DFT results

Sc<sub>5</sub>SeS<sub>4</sub> (R-3m, No. 166), Te<sub>Se</sub>, 1 of 4 replaced by PBEsol → density of states N(E) averaged over approximately E<sub>F</sub> ± 0.4 eV 0.529 states/eV per atom
Cd<sub>2</sub>STe (Pmc2<sub>1</sub>, No. 26), (010) slab, 22.5 Å thin film by MS1 → VBM depth below vacuum 5.27 eV
KLi2AcBi2 (P-3m1), Zn substituting for Li, 1 in 8 by r2SCAN+D3(BJ)+SOC → substitution energy 1.29 eV
IrCu, (100)-oriented film, ~11 Å thick ({111} of the parent cubic lattice) by TASK → workfunction 4.82 eV
Pd<sub>2</sub>Sn (P-62m, No. 189), V<sub>Pd</sub><sup>×</sup> (12-fold site), 27-atom host supercell, Sn-rich regime by PBEsol → E<sub>form</sub> 0.18 eV
HfTa<sub>3</sub>Mn<sub>8</sub> (P3m1, No. 156) by vdW-DF2 → density of states N(E) averaged over approximately E<sub>F</sub> ± 0.4 eV 1.400 states/eV per atom, spin polarization near the Fermi level 15.89 %, maximum site-projected spin moment 1.010 Bohr magnetons
Ni<sub>2</sub>AuGa (P4/mmm, No. 123), Au<sub>Ni</sub><sup>×</sup>, calculated in a cell of 32 atoms by optB88-vdW → density of states N(E) averaged over approximately E<sub>F</sub> ± 0.4 eV 0.383 states/eV per atom
MnPd<sub>4</sub>Al<sub>5</sub> (P4/mmm, No. 123), (110) slab, 4.3 Å thin film by HSE06 → computed band gap 0.00 eV